argutite (GeO2), Cd-for-Ge substitution (CdGe), charge -1, spin 1/2, about D2h symmetry, nucleus: Ge with 6 O at 1.87 to 1.91 Å, 5.76 Å from the atom with the most spin, mean of 2 alike by HSE06 (remark: the sign means little, as η is near 1) -> CQ(⁷³Ge) -19.6 MHz, electric field gradient asymmetry parameter 0.96
4H-SiC, Ge-for-Si substitution adjacent to a B-for-C substitution (GeSi–BC), 4H polytype, charge +1, spin 1, on the hexagonal site of Si and the quasi-cubic site of C, about C1 symmetry, nucleus: Ge with 3 C at 1.94 to 1.96 Å and 1 B at 2.04 Å, part of the defect, 2.04 Å from the atom with the most spin by r2SCAN on HSE06 geometries (remark: the ground state is unsure; the sign means little, as η is near 1) -> CQ(⁷³Ge) 13.2 MHz
α-Al2O3 (space group R-3c), Ge-for-Al substitution adjacent to a Ca-for-Al substitution (GeAl–CaAl), charge +1, spin 1/2, about C1 symmetry, nucleus: Ge with 6 O at 1.88 to 1.92 Å, part of the defect, 5.3 Å from the atom with the most spin by DD-PBE0 on HSE06 geometries -> CQ(⁷³Ge) -4.47 MHz, Voronoi spin population of the atom 0.000 electrons
wurtzite AlN (space group P63mc), C on N's site next to Ge on Al's site, charge -1, spin 1/2, about Cs symmetry, nucleus: Ge with 1 C at 1.91 Å and 3 N at 2.02 to 2.05 Å, part of the defect and with the most spin by r2SCAN on HSE06 geometries (remark: this charge is never the stable one) -> CQ(⁷³Ge) 89.6 MHz, Voronoi spin population of the atom 0.282 electrons
monoclinic ZrO2, Hf-for-Zr substitution adjacent to a Ge-for-Zr substitution (HfZr–GeZr), charge -1, spin 1/2, about C1 symmetry, nucleus: Ge with 3 O at 1.84 to 1.87 Å, part of the defect and with the most spin by HSE06 (remark: this charge is never the stable one) -> CQ(⁷³Ge) 31.7 MHz, electric field gradient asymmetry parameter 0.53, Voronoi spin population of the atom 0.491 electrons, integrated s spin density inside the atomic PAW sphere 0.298 electrons, site-projected net spin of p character (PAW sphere) 0.142 electrons, Nd↑ − Nd↓ in the atom's PAW sphere -0.001 electrons
monoclinic Ga2O3, Ge-for-Ga substitution adjacent to a Ca-for-Ga substitution (GeGa–CaGa), charge +1, spin 1/2, on the Ga site with 4 O at a mean 1.84 Å and the Ga site with 6 O at a mean 2.00 Å, about C1 symmetry, nucleus: Ge with 4 O at 1.73 to 1.77 Å, part of the defect, 4.85 Å from the atom with the most spin by r2SCAN on HSE06 geometries -> CQ(⁷³Ge) -28.4 MHz, Voronoi spin population of the atom 0.000 electrons